{"compound": "trirutile CoTa2O6", "method": "DFT (PBE)", "ΔHf [eV per atom]": -2.36}
{"compound": "NaFeGaF6 (sodium iron gallium fluoride)", "space_group": "#102", "method": "DFT (r2SCAN)", "ΔHf [eV per atom]": -2.77}
{"compound": "hexagonal elpasolite Cs2NaCrF6", "method": "DFT (r2SCAN)", "total magnetic moment per atom [μ_B/atom]": 0.30}
{"compound": "BaPt4Au intermetallic", "space_group": "#187", "method": "DFT (r2SCAN)", "ΔHf [eV per atom]": -0.56}